First-principles data

With r2SCAN+rVV10, we obtain for the yttrium nickel titanium sulfide YNiTiS5 in P3, no. 143 a formation energy of -1.41 eV per atom.

With r2SCAN+rVV10, we obtain for the tantalum niobium telluride TaNb2Te5 in P63/mmc, no. 194 a formation energy of -0.47 eV per atom.

With r2SCAN+rVV10, we obtain for FeGeTe3 in P21/m a formation energy of -0.02 eV per atom.

Calculations on the hafnium titanium oxide HfTi3O5 in P21/c, no. 14 with r2SCAN+U yield a formation energy of -2.97 eV per atom.